First-principles data

Compound  Space group  Theory  Remark  ω$_{max}$(Γ) [cm-1]
BaFe$_2$OS$_2$  Pmmn, no. 59  r2SCAN  without LO-TO splitting  655
La5Si3O  I4/mcm  r2SCAN  has imaginary modes; without LO-TO splitting  344